First-principles data

At the r²SCAN level, Si substituting for Ge in Cu2Sb-type MnAlGe [P4/nmm] (12.5% Si) shows a DOS near EF (about ±0.4 eV) of 0.344 states/eV per atom, a spin polarization around the Fermi energy of 30.80 %, a total magnetic moment per cell of 18.86 Bohr magnetons and a maximum local spin moment of 2.614 Bohr magnetons.
According to AM05, O₈Ru₃W [No. 10] has a DOS near EF (about ±0.4 eV) of 0.631 states/eV per atom.
According to r²SCAN+rVV10, Hf₂N₅TiZr₂ [No. 160] has a DOS near EF (about ±0.4 eV) of 0.319 states/eV per atom.
At the PBEsol level, W substituting for Zr (site 2 of 2) in HfZr3C4 [P4/mmm] (1 in 12) shows a DOS near EF (about ±0.4 eV) of 0.194 states/eV per atom.